Calculated properties

compound & space group & system & functional & ionization potential [eV] \\
\hline
InGaAlAs₃(010) & Imm2 & 8.3 Å slab & LDA & 5.17 \\